Computed values

| Compound | Case | Theory | Remark | Result |
|---|---|---|---|---|
| reaction Ru(hfac)2(CO)2* → Ru(hfac)2(CO)* + CO* on Ru(0001) precovered with 12.6 Si per nm² | 1.59 nm² cell, hfac: hexafluoroacetylacetonate | RPBE//rev-vdW-DF2 | an adsorbed state may be short-lived; the layer has a lower arrangement that the search missed; the surface itself rearranges; the search may have missed a lower arrangement of the layer; the reactant is unbound in this method, so this means little | E_a from the adsorbed reactant 1.29 eV |
| reaction Rh(C2H4)2(acac)* → Rh(C2H4)(acac)* + C2H4* on Rh(211) precovered with 5.6 CH3 per nm² | 1.78 nm² cell, acac: acetylacetonate | rev-vdW-DF2 | this method missed its lab check on clean surfaces' barriers; DFT didn't follow the whole path | E_a from the adsorbed reactant 0.33 eV; E_a,app (from the gas-phase reactant) -0.61 eV |
| elementary step SiICH3* → CH3* + SiI* on Ti5Si3(0001) with mixed Si/Ti termination | - | optB88-vdW//rev-vdW-DF2 | the same calculation in rev-vdW-DF2 missed its lab check; the program warned about an electronic state; the saddle has no imaginary mode on a rigid slab | E_a from the adsorbed reactant 1.22 eV |
| CHCHCCO* → CHCHC* + CO* on Ir(100) | - | optB88-vdW//rev-vdW-DF2 | the same calculation in rev-vdW-DF2 missed its lab check | E_a from the adsorbed reactant 0.44 eV |
| reaction Ru(tmm)(CO)3* → Ru(tmm)(CO)2* + CO* on Al-terminated RuAl(100) precovered with 14.9 Al per nm² | 1.61 nm² cell, tmm: trimethylenemethane | rev-vdW-DF2 | this method missed its lab check on clean surfaces' barriers; the surface itself rearranges; an adsorbed state may be short-lived; the saddle has no imaginary mode on a rigid slab; the layer is metastable | E_a from the adsorbed reactant 0.10 eV |
| AlClI* → AlI* + Cl* step on the (101) face of Al/Cu-terminated θ-CuAl2 | - | optB88-vdW//rev-vdW-DF2 | the same calculation in rev-vdW-DF2 missed its lab check; the surface itself rearranges | E_a from the adsorbed reactant 0.41 eV |
| reaction Al(EtCp)I* → AlI* + (EtCp)* on Al-terminated NiAl(100) | - | rev-vdW-DF2 | this method missed its lab check; an adsorbate's ring lies on the surface, and has nearly left its metal; the barrier may be far too high, as the path may not begin at the reactant's lowest pose | E_a from the adsorbed reactant 0.56 eV |
| dissociation of adsorbed Si2H6 into adsorbed SiH3SiH2 and adsorbed H on the Si-terminated (111) surface of CoSi2 precovered with 2.7 cyclopentadienyl (Cp) per nm² | lateral cell area: 1.49 nm² | optB88-vdW//rev-vdW-DF2 | the same calculation in rev-vdW-DF2 missed its lab check on clean surfaces' barriers; the barrier may be far too high, as the path may not begin at the reactant's lowest pose; the layer rearranges into a higher form than its reference, and a lower one may exist; the search may have missed a lower arrangement of the layer; DFT didn't follow the whole path | E_a from the adsorbed reactant 0.36 eV; E_a,app (from the gas-phase reactant) -0.12 eV |
| splitting of surface-bound Si2Cl6 into surface-bound SiCl2SiCl3 and one chlorine adatom on the Si termination of C54-TiSi2(111) precovered with CH3CH(CH3)O at an areal density of 3.7 nm⁻² | lateral cell area: 1.36 nm² | RPBE//rev-vdW-DF2 | the surface itself rearranges; the barrier may be too low, as DFT didn't follow the whole path; the reactant is unbound in this method, so this means little | E_a from the adsorbed reactant 1.17 eV |
| Ni(CH2CHCH2)2* → Ni(CH2CHCH2)* + CH2CHCH2* step on a mixed Ni/Si-terminated NiSi(111) slab carrying 5.2 co-adsorbed I per nm² | lateral cell area: 1.16 nm² | rev-vdW-DF2 | this method missed its lab check on clean surfaces' barriers; the layer rearranges into a higher form than its reference, and a lower one may exist; the saddle has no imaginary mode on a rigid slab; the surface itself rearranges | E_a from the adsorbed reactant 0.30 eV |
| the reaction CH3OH* → CH3O* + H* on Mo(321) precovered with 9.0 CO per nm² | 1.11 nm² cell | optB88-vdW//rev-vdW-DF2 | the same calculation in rev-vdW-DF2 missed its lab check on clean surfaces' barriers; the layer has a lower arrangement that the search missed; the layer rearranges into a higher form than its reference, and a lower one may exist; the search may have missed a lower arrangement of the layer | E_a from the adsorbed reactant 0.81 eV; transition-state energy relative to that on the clean surface, both referenced to the gas phase 0.32 eV |
| the reaction Al(CH3)ClF* → Al(CH3)Cl* + F* on Al-terminated D023-ZrAl3(110) | - | rev-vdW-DF2 | this method missed its lab check | E_a from the adsorbed reactant 0.48 eV; E_a,app (from the gas-phase reactant) -1.51 eV |